## a free-standing (011) film of 8 cation layers cut from monoclinic (P21/c) Hf0.5Zr0.5O2, Hf and Zr in alternate planes, with 3 HF taken up on each face per 38 Å² cell
r²SCAN+rVV10 results
remark: the same calculation in HSE06 missed its lab check; sensitive to the arrangement of H; the k-mesh can miss a band edge
ionization energy from the bulk VBM at the surface with the higher vacuum level: 7.87 eV
IP (bulk VBM, lower-vacuum-level side): 7.81 eV

## a free-standing (112) film of 10 cation layers cut from tetragonal (P42/nmc) HfO2, indexed on a 3.6 × 3.6 × 5.2 Å cell, bare
r²SCAN+rVV10 results
remark: not checked against measurements; it may have no barrier to the lower form; only metastable; the k-mesh can miss a band edge
IP (average of both sides): 6.64 eV
mean of the top- and bottom-surface EAs: 2.28 eV